Computed values

With r2SCAN meta-GGA, we obtain for HfZrGa (Fmmm, #69) (600 K) (remark: metallic, and in good metals electrons carry most of the heat; the lattice part leaves out scattering by electrons, so may be too high) a lattice thermal conductivity of 3.8 W/(m K), an isotopically pure lattice thermal conductivity of 3.9 W/(m K), a lattice thermal conductivity in 100 nm grains of 2.9 W/(m K), a lattice thermal diffusivity of 1.9 mm²/s, an isochoric heat capacity of 2.06 MJ/(m³ K) and a heat capacity weighted anharmonic linewidth percent of frequency of 1.5.
With r2SCAN meta-GGA, we obtain for Sr2LaPtO6 (P21/c, #14) (600 K) a lattice thermal conductivity of 1.4 W/(m K), an isotopically pure lattice thermal conductivity of 1.4 W/(m K), a lattice thermal conductivity in 100 nm grains of 1.2 W/(m K), a lattice thermal diffusivity of 0.51 mm²/s, an isochoric heat capacity of 2.66 MJ/(m³ K) and a heat capacity weighted anharmonic linewidth percent of frequency of 7.7.
With r²SCAN+rVV10, we obtain for Bi2OSe2 (Cmc21, #36) (300 K) a lattice thermal conductivity (a) of 1.4 W/(m K), a lattice thermal conductivity (b) of 0.67 W/(m K) and a lattice thermal conductivity (c) of 0.67 W/(m K).
Calculations on monoclinic potassium holmium tungstate (300 K) with r2SCAN meta-GGA yield a lattice thermal conductivity (a) of 2.3 W/(m K), a lattice thermal conductivity (b) of 2.1 W/(m K) and a lattice thermal conductivity (c) of 3.2 W/(m K).
Calculations on Zr2Pt2AlSb (I-42d, #122) (300 K) with r2SCAN meta-GGA yield a lattice thermal conductivity of 12 W/(m K), an isotopically pure lattice thermal conductivity of 12 W/(m K), a lattice thermal conductivity in 100 nm grains of 6.1 W/(m K), a lattice thermal diffusivity of 6.6 mm²/s, an isochoric heat capacity of 1.87 MJ/(m³ K) and a heat capacity weighted anharmonic linewidth percent of frequency of 0.53.
With r²SCAN+U, we obtain for MgMnAsO6 (P-31c, #163) (600 K) (remark: metallic, and in good metals electrons carry most of the heat; the lattice part leaves out scattering by electrons, so may be too high) a lattice thermal conductivity (a) of 4.6 W/(m K), a lattice thermal conductivity (b) of 4.6 W/(m K) and a lattice thermal conductivity (c) of 2.4 W/(m K).
Calculations on CuPtTeO6 (C2/c, #15) (600 K) with r2SCAN meta-GGA yield a lattice thermal conductivity of 4.8 W/(m K), an isotopically pure lattice thermal conductivity of 4.8 W/(m K), a lattice thermal conductivity in 100 nm grains of 3.8 W/(m K), a lattice thermal diffusivity of 1.4 mm²/s, an isochoric heat capacity of 3.35 MJ/(m³ K) and a heat capacity weighted anharmonic linewidth percent of frequency of 2.1.
Calculations on Rb2Li2GeO4 (P-1, #2) (300 K) with r2SCAN meta-GGA yield a lattice thermal conductivity (a) of 1.4 W/(m K), a lattice thermal conductivity (b) of 1.3 W/(m K) and a lattice thermal conductivity (c) of 1.1 W/(m K).
Calculations on CuIn2PSe2 (I-4m2, #119) (300 K) with r²SCAN+rVV10 yield a lattice thermal conductivity of 9.5 W/(m K), an isotopically pure lattice thermal conductivity of 9.6 W/(m K), a lattice thermal conductivity in 100 nm grains of 3.6 W/(m K), a lattice thermal diffusivity of 6.0 mm²/s, an isochoric heat capacity of 1.58 MJ/(m³ K) and a heat capacity weighted anharmonic linewidth percent of frequency of 2.8.
With r²SCAN+rVV10, we obtain for BaAl2Se4 (Cccm, #66) (600 K) a lattice thermal conductivity of 1.3 W/(m K), an isotopically pure lattice thermal conductivity of 1.3 W/(m K), a lattice thermal conductivity in 100 nm grains of 1.1 W/(m K), a lattice thermal diffusivity of 0.94 mm²/s, an isochoric heat capacity of 1.42 MJ/(m³ K) and a heat capacity weighted anharmonic linewidth percent of frequency of 3.2.
Calculations on dorallcharite (TlFe3(SO4)2(OH)6) (300 K) with r²SCAN+U yield a lattice thermal conductivity (a) of 1.8 W/(m K), a lattice thermal conductivity (b) of 1.8 W/(m K) and a lattice thermal conductivity (c) of 1.6 W/(m K).
Calculations on Y4TiSi2O9F6 (Cmcm, #63) (600 K) with r2SCAN meta-GGA yield a lattice thermal conductivity of 2.5 W/(m K), an isotopically pure lattice thermal conductivity of 2.5 W/(m K), a lattice thermal conductivity in 100 nm grains of 2.2 W/(m K), a lattice thermal diffusivity of 0.85 mm²/s, an isochoric heat capacity of 3.00 MJ/(m³ K) and a heat capacity weighted anharmonic linewidth percent of frequency of 4.2.